{"compound": "Si substituting for C close to the interface between SiO₂ and 4H-SiC(1-100)", "system": "on the 4H-SiC side, 0.7 Å from interface 1, site with 4 Si nearest neighbors", "method": "DFT-HSE06", "remark": "one site in one model; includes a wider rearrangement of the stack; a charge may be bound only by the small cell; this method missed its lab check", "E(+1/0) − E_V in terms of the 4H-SiC valence band edge [eV]": 0.69, "+1/0 defect level measured down from the conduction-band bottom of 4H-SiC [eV]": 2.44, "+1/0 trap level above the valence band edge of amorphous SiO₂ [eV]": 2.84, "separation between the amorphous SiO₂ conduction-band edge and the +1/0 trap level, E_C − E_t [eV]": 4.63}